DFT results

Crystal  Symmetry  Case  Functional  Remark  Result
Pb3SbTe2  Immm  -  r2SCAN+rVV10, for the best-conducting or the mean polarisation  above a zero of ε1 at 1.60 eV that is too damped to count  first plasmon energy Ep (best-conducting or mean polarisation) 5.57 eV
Cs14Rb4O7  P-3  wavelength: 633, thickness: 10  r2SCAN, for the best-conducting or the mean polarisation  -  first plasmon energy Ep (best-conducting or mean polarisation) 1.23 eV; photon energy at which the imaginary part of the interband dielectric function reaches 1 (highest-conductivity polarization or polarization average) 0.50 eV
La4BiPdSe3  R3m  -  r2SCAN+rVV10, for the best-conducting or the mean polarisation  above a zero of ε1 at 1.52 eV that is too damped to count  first plasmon energy Ep (best-conducting or mean polarisation) 11.63 eV
RhO2  Pbcn  -  r2SCAN+rVV10, for the best-conducting or the mean polarisation  above a zero of ε1 at 0.28 eV that is too damped to count  first plasmon energy Ep (best-conducting or mean polarisation) 10.06 eV
Mg2PdAgGeSb  P21/m  -  r2SCAN+rVV10, for the best-conducting or the mean polarisation  above a zero of ε1 at 1.92 eV that is too damped to count  first plasmon energy Ep (best-conducting or mean polarisation) 14.35 eV
CaMgNi4  F-43m  -  r2SCAN, for the best-conducting or the mean polarisation  above a zero of ε1 at 4.28 eV that is too damped to count  first plasmon energy Ep (best-conducting or mean polarisation) 8.77 eV
AlSb2O6  P42/mnm  -  r2SCAN, for the best-conducting or the mean polarisation  -  first plasmon energy Ep (best-conducting or mean polarisation) 1.44 eV
half-Heusler MgAuSn  -  wavelength: 633, thickness: 10  PBEsol, for the best-conducting or the mean polarisation  above a zero of ε1 at 1.95 eV that is too damped to count  first plasmon energy Ep (best-conducting or mean polarisation) 11.19 eV
CaY6O6N2  Fm-3m  -  r2SCAN, for the best-conducting or the mean polarisation  -  first plasmon energy Ep (best-conducting or mean polarisation) 2.28 eV
CaLuHf2N4  P2/m  -  r2SCAN, for the best-conducting or the mean polarisation  -  first plasmon energy Ep (best-conducting or mean polarisation) 1.87 eV
AlTi4Si2N8  R-3m  -  r2SCAN, for the best-conducting or the mean polarisation  above a zero of ε1 at 1.56 eV that is too damped to count  first plasmon energy Ep (best-conducting or mean polarisation) 12.41 eV
La4NdO3  P63/mmc  -  r2SCAN, for the best-conducting or the mean polarisation  above a zero of ε1 at 0.20 eV that is too damped to count  first plasmon energy Ep (best-conducting or mean polarisation) 12.68 eV
Li16Cu5Al11  F-43m  wavelength: 633, thickness: 10  PBEsol, for the best-conducting or the mean polarisation  -  first plasmon energy Ep (best-conducting or mean polarisation) 2.01 eV
Li2BaEr4Te6  R3m  -  r2SCAN, for the best-conducting or the mean polarisation  above a zero of ε1 at 1.85 eV that is too damped to count  first plasmon energy Ep (best-conducting or mean polarisation) 13.73 eV
Sc6SeS4  C2/m  -  r2SCAN, for the best-conducting or the mean polarisation  above a zero of ε1 at 0.65 eV that is too damped to count  first plasmon energy Ep (best-conducting or mean polarisation) 18.85 eV
Pd2In2Ga  P-3m1  -  r2SCAN, for the best-conducting or the mean polarisation  above a zero of ε1 at 1.40 eV that is too damped to count  first plasmon energy Ep (best-conducting or mean polarisation) 12.68 eV
In6SnO7(OH)7  P1  wavelength: 633, thickness: 10  r2SCAN, for the best-conducting or the mean polarisation  -  first plasmon energy Ep (best-conducting or mean polarisation) 1.51 eV; photon energy at which the imaginary part of the interband dielectric function reaches 1 (highest-conductivity polarization or polarization average) 5.14 eV
Sr2Te5Cl2  P-4m2  -  r2SCAN, for the best-conducting or the mean polarisation  -  first plasmon energy Ep (best-conducting or mean polarisation) 3.73 eV
NaSc2HfO2N2  R-3m  -  r2SCAN+rVV10, for the best-conducting or the mean polarisation  above a zero of ε1 at 1.58 eV that is too damped to count  first plasmon energy Ep (best-conducting or mean polarisation) 2.31 eV
Sr2NbWO5N  Pmmm  wavelength: 633, thickness: 10  r2SCAN, for the best-conducting or the mean polarisation  -  first plasmon energy Ep (best-conducting or mean polarisation) 2.27 eV
SrNd3Te4  Pm-3m  wavelength: 633, thickness: 10  PBEsol, for the best-conducting or the mean polarisation  above a zero of ε1 at 1.73 eV that is too damped to count  first plasmon energy Ep (best-conducting or mean polarisation) 12.83 eV
ZnSc8Hf4Zr2N15  I4/m  -  r2SCAN, for the best-conducting or the mean polarisation  -  first plasmon energy Ep (best-conducting or mean polarisation) 2.02 eV
rock salt LaTe  -  wavelength: 633, thickness: 10  PBEsol, for the best-conducting or the mean polarisation  above a zero of ε1 at 1.68 eV that is too damped to count  first plasmon energy Ep (best-conducting or mean polarisation) 10.01 eV
MgWC2  R-3m  -  r2SCAN, for the best-conducting or the mean polarisation  above a zero of ε1 at 0.70 eV that is too damped to count  first plasmon energy Ep (best-conducting or mean polarisation) 21.62 eV
BaNd3CuTe4  R3m  -  r2SCAN, for the best-conducting or the mean polarisation  above a zero of ε1 at 1.01 eV that is too damped to count  first plasmon energy Ep (best-conducting or mean polarisation) 13.38 eV
Zn3In20SnO32  P-43m  -  r2SCAN+rVV10, for the best-conducting or the mean polarisation  -  first plasmon energy Ep (best-conducting or mean polarisation) 1.42 eV
Cu3GaS4  I-42m  -  r2SCAN, for the best-conducting or the mean polarisation  -  first plasmon energy Ep (best-conducting or mean polarisation) 1.95 eV
La3MgO  Pm-3m  -  r2SCAN+rVV10, for the best-conducting or the mean polarisation  above a zero of ε1 at 1.44 eV that is too damped to count  first plasmon energy Ep (best-conducting or mean polarisation) 5.61 eV
Pd2PtHgIn2  Pmc21  -  r2SCAN, for the best-conducting or the mean polarisation  above a zero of ε1 at 3.60 eV that is too damped to count  first plasmon energy Ep (best-conducting or mean polarisation) 10.76 eV
SrLa2B15H2  I4/mmm  wavelength: 633, thickness: 10  PBEsol, for the best-conducting or the mean polarisation  -  first plasmon energy Ep (best-conducting or mean polarisation) 1.51 eV
TiTa3S8  P2/m  -  r2SCAN, for the best-conducting or the mean polarisation  above a zero of ε1 at 2.76 eV that is too damped to count  first plasmon energy Ep (best-conducting or mean polarisation) 21.82 eV
NaInBi  P4/nmm  -  r2SCAN+rVV10, for the best-conducting or the mean polarisation  above a zero of ε1 at 1.18 eV that is too damped to count  first plasmon energy Ep (best-conducting or mean polarisation) 10.74 eV